According to WC, BaPbN2C2S2Cl2 in Pm (-1.6% strain applied along the [010] axis) has an E(ε) − E(0) of 0.490 meV/atom and a uniaxial stress (tension positive) of -0.457 GPa.